Computed values

r²SCAN+rVV10 predicts that Sn(100) on BeAl2O4(100) (olivine structure) has a spacing of 2.22 Å.